Q: What does r²SCAN+D3(BJ) give for Al3Ca4Si [Pmm2, No. 25]?
A: The density of states within about 0.4 eV of the Fermi level is 0.543 states/eV per atom.

Task: estimate the hybrid DFT (HSE06) result for Au2NiMg4 [R-3m, No. 166] (remark: doubtful: it includes the strain energy of another functional's geometry).
Answer: formation energy -0.41 eV/atom

Task: estimate the DFT (PBEsol) result for the (001) surface of Rb2AgPS4 [P-1] (10.1 Å film).
Answer: electron affinity 1.79 eV

Q: What does DFT (r2SCAN) give for a cadmium dopant on an indium site in BiInAu2Ba [I-4m2, No. 119] (site fraction 1/5)?
A: The density of states within about 0.4 eV of the Fermi level is 0.447 states/eV per atom.